[r2SCAN+rVV10] NbOI2-structured NbOI2 in the monolayer limit, +2% strain along the halogen-bridge axis with the chain axis fixed, relaxed starting from the polar phase (remark: this method missed its lab check): polar displacement of the metals along the metal-oxygen chain axis = 0.106 Å